{"compound": "gaseous CoCp(CO)(NMe3)", "system": "name: carbonyl(cyclopentadienyl)(trimethylamine)cobalt", "method": "B2GP-PLYP-D3(BJ)//ωB97X-D3(BJ)", "remark": "a ground state's spin is unsure; spin-contaminated", "S–T gap E_singlet − E_triplet (without ZPVE) [eV]": -1.24}
{"compound": "gaseous VCl3(NHtBu)⁻", "system": "triplet, anion of: (tert-butylamido)trichlorovanadium", "method": "r2SCAN-D4//ωB97X-D3(BJ)", "remark": "the singlet is spin-contaminated, so the true gap is probably about twice this", "S–T gap E_singlet − E_triplet (without ZPVE) [eV]": 0.61}